Simulation summary

r2SCAN meta-GGA predicts that the MnCo3Ge2(01-12) surface (space group #164) has a surface energy of 1.59 J/m².
r2SCAN meta-GGA gives Sr2PtZn3 (space group Cm) an energy of formation of -0.49 eV per atom.
r2SCAN meta-GGA predicts that interstitial S in Sr6Cu3N5 (space group P42mc) (remark: may include the filling of a band) has a binding energy of one added S atom of 1.18 eV.
G₀W₀@r2SCAN predicts that BaSr2MgSi2O8 (space group #164) has a calculated band gap by G0W0 of 7.85 eV.
r2SCAN meta-GGA predicts that the Ni3Cu4Zn(001) surface (space group #123) (spin-unpolarized) has a surface energy of 2.01 J/m².
an optimally tuned hybrid with spin-orbit coupling gives ZnAlAsSe (space group #160) a calculated band gap of 2.71 eV.
r2SCAN meta-GGA gives NiSbO4 (space group #109) a density of 6.44 g/cm³, an energy above competing phases of 30 meV/atom, a cohesive energy of 4.43 eV/atom and a states at Fermi level of 0.07 per eV per atom.
r2SCAN+rVV10 gives Ti4WC5 (space group #166) a volume of 10.1 Å³ per atom.
r2SCAN meta-GGA gives Hf7RuO16 (space group #1) an energy of formation of -3.40 eV per atom.
r2SCAN+rVV10 predicts that TbBiSe3 (space group #62) (remark: 4f moments left out) has a net moment of 0.00 μB per atom.
r2SCAN meta-GGA predicts that BaCrReO6 (space group #149) has a calculated least direct gap of 1.09 eV.
r2SCAN meta-GGA predicts that the Ti2ZnN(150) surface (space group #63) (remark: on (150), with the saddle 0.21 eV below the gas) has a barrier to splitting gaseous NH3 in r2SCAN of 0.00 eV.